{"formula": "SrNi₂Al₉", "sg": "P6/mmm, No. 191", "xc": "PBEsol+DMFT", "largest lasting moment of a d shell in the paramagnet [μB]": 0.039, "largest instantaneous moment of a d shell [μB]": 0.943}
{"formula": "Zr₂Mo₂C₃", "sg": "R3m, No. 160", "case": "(112̄0) surface plane, 4.7 Å thick layer", "xc": "r²SCAN", "mean distance to the nearest neighbour [Å]": 2.087, "distance between the film's outermost nuclei [Å]": 3.315, "shortest distance between two atoms [Å]": 2.010}
{"formula": "Mn₂Ga₅", "case": "(100)-oriented film, ca. 9 Å thick, outermost gallium exchanged for tin", "xc": "PBEsol+DMFT", "largest lasting moment of a d shell in the paramagnet [μB]": 2.915, "largest instantaneous moment of a d shell [μB]": 3.209}
{"formula": "FePdNi₄", "sg": "C2/m, No. 12", "case": "(110) surface plane, 9.6 Å thick layer", "xc": "DFT-LDA", "work function [eV]": 4.65}
{"formula": "full-Heusler MnCo₂Ge", "case": "Sb_Co defect, 1/16 substitution", "xc": "r²SCAN", "lattice constant a [Å]": 5.780, "mean distance from the doped site to its 8 nearest neighbours [Å]": 2.666, "change in volume per atom [%]": 5.103}
{"formula": "MoMnGaC", "sg": "P63mc", "case": "neutral Mo vacancy, 32-atom cell", "xc": "r²SCAN", "mean outward shift of the defect site's first shell of neighbours [Å]": -0.032, "largest shift of a host atom [Å]": 0.123}
{"formula": "Na₂PdCl₆", "sg": "R3̄, No. 148", "xc": "SevenNet-0+D3(BJ) (machine-learned potential)", "bulk modulus [GPa]": 18}
{"formula": "L21 ScPt₂In", "case": "(110) surface plane, 4.6 Å thick layer", "xc": "HSE", "remark": "doubtful", "density of states within about 0.2 eV of the Fermi level [states/eV per atom]": 0.430}